Calculations on Si substituting for N (site 3 of 3) in KHgC3N3S3 in P21/m (16.7% Si) with PBEsol yield a calculated E_gap (HOMO-LUMO) of 0.000 eV.